Calculated properties

compound & symmetry & method & result \\
\hline
La5MgAl3 & P63/mcm & r²SCAN & mean Bader basin volume (Mg) 19.9 Å³; mean Bader basin volume (La) 27.7 Å³; mean Bader basin volume (Al) 36.1 Å³ \\
Cu2 Mn1 Te3 & P21/m, monoclinic & r2SCAN+rVV10 & mean Bader basin volume (Cu) 13.7 Å³; mean Bader basin volume (Mn) 12.4 Å³; mean Bader basin volume (Te) 33.6 Å³ \\
Cu2 Sc2 Si3 & Cmcm, orthorhombic & r²SCAN & mean Bader basin volume (Sc) 11.1 Å³; mean Bader basin volume (Cu) 13.8 Å³; mean Bader basin volume (Si) 19.1 Å³ \\
Sr2Pt4ZnAl3 & P-4m2 & r²SCAN & mean Bader basin volume (Sr) 17.7 Å³; mean Bader basin volume (Pt) 31.0 Å³; mean Bader basin volume (Zn) 14.4 Å³; mean Bader basin volume (Al) 7.7 Å³ \\
Cl1 Ho1 O5 Te2 & P-1, triclinic & r2SCAN+rVV10 & mean Bader basin volume (Ho) 12.6 Å³; mean Bader basin volume (Te) 17.7 Å³; mean Bader basin volume (Cl) 28.8 Å³; mean Bader basin volume (O) 13.7 Å³ \\
Fe1 Rh3 & Cmmm, orthorhombic & r²SCAN & mean Bader basin volume (Fe) 10.3 Å³; mean Bader basin volume (Rh) 14.5 Å³ \\
RbBePO4 & Pna21 & r²SCAN & mean Bader basin volume (Rb) 25.2 Å³; mean Bader basin volume (Be) 1.4 Å³; mean Bader basin volume (P) 2.7 Å³; mean Bader basin volume (O) 15.7 Å³ \\
NaBi(SO4)2 & P21/m & r²SCAN & mean Bader basin volume (Na) 8.6 Å³; mean Bader basin volume (Bi) 16.9 Å³; mean Bader basin volume (S) 3.5 Å³; mean Bader basin volume (O) 15.8 Å³ \\